clean β-Si3N4(0001) surface, surface Si atom (bonded to 3 N, and to Ru of the adsorbate; 0.1 Å below the adsorbate-free surface's top heavy atom) beside intact adsorbed RuCp2, coverage 0.67 per nm²
functional: PBEsol ΔSCF on r²SCAN+rVV10 geometries
remark: its lab check passed, but had no case like this; the surface is metastable, as it has a lower form; partly dissociated, with a bond stretched by over 18%
Si 2p3/2 XPS binding energy referred to the vacuum level of the surface before adsorption and calibrated to a single measured peak: 107.04 eV
Si 2p3/2 BE shift from the substrate signal: 0.31 eV

CH3C(C)CH* + O* → CH3C(C)C* + OH* on Ru(0001)
functional: optB88-vdW//rev-vdW-DF2
remark: not checked against measurements
reaction energy relative to isolated adsorbed species, without coadsorbate interactions: 0.85 eV

columbium carbide (space group Fm-3m, cubic), Ru diffusion via vacancies, on C's site, paired with a vacancy of C
functional: r2SCAN
remark: not checked against measurements; activation energies built on it missed their lab check
barrier to long-range 3D migration: 2.45 eV
energy of the highest solute–vacancy exchange transition state above the lowest-energy solute–vacancy pair: 1.12 eV

reaction RhCl(CO)2(g) + SiH2Cl2(g) → Rh(SiHCl2)(CO)2(g) + HCl(g)
functional: transition-state theory with Eckart tunneling on r²SCAN-D4//ωB97X-D3(BJ)
remark: not checked against measurements; a lower saddle may exist
log₁₀ of the rate coefficient in cm³ molecule⁻¹ s⁻¹ at 100 °C in the high-pressure limit: -13.6
log₁₀ of the rate coefficient in cm³ molecule⁻¹ s⁻¹ at 200 °C in the high-pressure limit: -13.8
log₁₀ of the rate coefficient in cm³ molecule⁻¹ s⁻¹ at 300 °C in the high-pressure limit: -13.9
log₁₀ of the rate coefficient in cm³ molecule⁻¹ s⁻¹ at 400 °C in the high-pressure limit: -13.9

AbA BcB-stacked Janus bilayer WSSe (S-W-Se/Se-W-S), sites lettered from the bottom, anions in capitals
functional: rev-vdW-DF2 with spin-orbit coupling
remark: not checked against measurements
E_v(K) vs. top-surface vacuum level: -5.792 eV
layer-projected weight of the valence band maximum (VBM) on layer 1 from the bottom: 1 %
layer-projected weight of the valence band maximum (VBM) on layer 2 from the bottom: 99 %
energy of the conduction band bottom at 0.55 of the Γ-to-K line with the top-side vacuum level set to zero: -4.567 eV
layer-projected weight of the conduction band minimum (CBM) on layer 1 from the bottom: 58 %
layer-projected weight of the conduction band minimum (CBM) on layer 2 from the bottom: 42 %

slab model of the antipolar orthorhombic Pbca HfO2 (001) surface (free-standing, 6 cation layers), indexed on a 10.0 × 5.2 × 5.0 Å cell, with 2 × (O replaced by NH) on each face per 52 Å² cell
functional: PBEsol on r²SCAN+rVV10 geometries
remark: not checked against measurements; sensitive to the arrangement of H
absolute value of the vacuum-level discontinuity across the film: 0.00 eV

otherwise H-covered Si(110), band of the Si-H stretch of SiH3 bonded to Si (2 modes per cell) at the reacting site after the step Si2H6(g) → Si2H5* + H* (at two bonded surface atoms (bare Ge and bare Ge)), 1.3 nm² cell
functional: r²SCAN+rVV10
remark: not checked against measurements; this method's intensities are noisy on Si and Ge, and weak ones by twofold or more; the product may have lower forms
IR intensity per cell with the field normal to the surface: 70 km/mol

gas-phase ion-pair formation e⁻ + ZnMeF → ZnMe⁺ + F⁻ + e⁻
functional: CCSD(T)//ωB97X-D3(BJ)
remark: not checked against measurements
0 K thermochemical threshold energy: 9.52 eV

α-Al2O3 (space group R-3c), N on O's site next to interstitial H, charge -1, spin 1/2, about C1 symmetry, nucleus: O with 4 Al at 1.85 to 1.94 Å and 1 H at 2.03 Å, 2.03 Å from the atom with the most spin
functional: r²SCAN on HSE06 geometries
remark: this charge is never the stable one
oxygen-17 quadrupole coupling constant (QCC): 2.10 MHz
spin-up minus spin-down electron count in the atom's Voronoi cell: 0.051 electrons

gas-phase dissociative electron attachment e⁻ + LaCl2(NHMe) → LaCl2 + NHMe⁻
functional: B2GP-PLYP-D3(BJ)//ωB97X-D3(BJ)
remark: not checked against measurements
0 K thermochemical threshold energy: 3.53 eV

α-quartz silicon(IV) oxide (space group P3221, trigonal), interstitial H next to Si-site Ge, charge 0, spin 1/2, about C1 symmetry, nucleus: O with 1 Si at 1.62 Å and 1 Ge at 1.80 Å, 1.8 Å from the atom with the most spin
functional: PBEsol on HSE06 geometries
remark: this charge is never the stable one
¹⁷O A_iso: -55.8 MHz
uniaxial hyperfine constant b of the oxygen-17 nucleus (A∥ = a + 2b): -18.8 MHz
oxygen-17 quadrupole coupling constant (QCC): -5.07 MHz
spin-up minus spin-down electron count in the atom's Voronoi cell: 0.113 electrons

Ge (Fd-3m) substitutionally doped with 1.4×10²¹ cm⁻³ C (3.12 at.%), periodic array of neutral dopants, at the undoped r2SCAN lattice
functional: r2SCAN
mean Δa/a_0 (free cell): -1.157 %
dopant-induced linear strain normalized to dopant density: -8.47 Å³